When arsenic-tellurium-selenium glass (13 at.% As, 31 at.% Te and 56 at.% Se) is calculated with r²SCAN+rVV10 (remark: a learned potential made the glass; this method failed its lab check; its conductivities tend to be low), the κAF at 600 K is 0.136 W/(m K).

When Zn29.2Ge6.2W5.8O58.8 glass is calculated with r²SCAN+rVV10 (remark: a learned potential made the glass; this method failed its lab check; its conductivities tend to be low), the κAF at 100 K is 0.415 W/(m K), the κAF at 150 K is 0.522 W/(m K), the κAF at 200 K is 0.589 W/(m K), the κAF at 250 K is 0.633 W/(m K), the κAF at 400 K is 0.704 W/(m K) and the κAF at 500 K is 0.725 W/(m K).

When ITO glass (In:Sn = 71:29) is calculated with r²SCAN+rVV10 (remark: a learned potential made the glass; this method failed its lab check; its conductivities tend to be low), the κAF at 100 K is 0.440 W/(m K), the κAF at 150 K is 0.584 W/(m K), the κAF at 200 K is 0.685 W/(m K), the κAF at 250 K is 0.755 W/(m K), the κAF at 400 K is 0.860 W/(m K) and the κAF at 500 K is 0.891 W/(m K).

We ran r²SCAN+rVV10 on Si22.7Ca8.7Al8.3O47.6N12.7 glass (remark: a learned potential made the glass; this method failed its lab check; its conductivities tend to be low) and found that its κAF at 600 K is 1.15 W/(m K).

When Hf28.8Pb4.2Si1.7O65.3 glass is calculated with r²SCAN+rVV10 (remark: a learned potential made the glass; this method failed its lab check; its conductivities tend to be low), the κAF at 100 K is 0.359 W/(m K), the κAF at 150 K is 0.491 W/(m K), the κAF at 200 K is 0.592 W/(m K), the κAF at 250 K is 0.667 W/(m K), the κAF at 400 K is 0.788 W/(m K) and the κAF at 500 K is 0.826 W/(m K).

We ran r²SCAN+rVV10 on IZO glass (Zn:In = 62:38) (remark: a learned potential made the glass; this method failed its lab check; its conductivities tend to be low) and found that its κAF at 600 K is 0.853 W/(m K).

When amorphous Hf71Al29 oxynitride with 10% N is calculated with r²SCAN+rVV10 (remark: a learned potential made the glass; this method failed its lab check; its conductivities tend to be low), the κAF at 100 K is 0.380 W/(m K), the κAF at 150 K is 0.546 W/(m K), the κAF at 200 K is 0.681 W/(m K), the κAF at 250 K is 0.783 W/(m K), the κAF at 400 K is 0.954 W/(m K) and the κAF at 500 K is 1.01 W/(m K).

We ran r²SCAN+rVV10 on amorphous Si81Zr19 oxynitride with 65% N (remark: a learned potential made the glass; this method failed its lab check; its conductivities tend to be low) and found that its κAF at 100 K is 0.411 W/(m K), its κAF at 150 K is 0.627 W/(m K), its κAF at 200 K is 0.791 W/(m K), its κAF at 250 K is 0.915 W/(m K), its κAF at 400 K is 1.14 W/(m K) and its κAF at 500 K is 1.22 W/(m K).